Computed values

formula & symmetry & functional & remark & E$_{form}$ [eV per atom] \\
\hline
Zn$_{4}$La$_{4}$SiGe$_{3}$ & C2 & DFT (r2SCAN) & - & -0.73 \\
HgZn5STe3Se2 & Pm & DFT (r2SCAN) & - & -0.60 \\
NiCo3Al4 & P4/mmm & WC & doubtful: it includes the strain energy of another functional's geometry & -0.61 \\
ZnCo$_{3}$Mn$_{5}$Nb$_{3}$ & P3m1 & DFT (r2SCAN) & doubtful & -0.02 \\